First-principles data

When the etch step (*Si)3Si• + CF3I(g) → (*Si)3SiI + CF3(g) (the dangling bond taking I from CF3I) on Si(111) with a single hydrogen atom chemisorbed on each first-layer silicon atom (computational cell spanning 1.15 nm² in the surface plane) is calculated with r2SCAN+rVV10, the change in the cell's outward dipole (at the transition state, from the surface before the step) is -0.04 e Å, the Hirshfeld charge of the reacting Si atom (at the transition state) is 0.02 e, the Hirshfeld charge of the reacting C atom (at the transition state) is 0.23 e, the Hirshfeld charge of the reacting I atom (at the transition state) is 0.09 e and the change in the cell's outward dipole (after the step, with any gaseous product gone, from the surface before the step) is -0.10 e Å.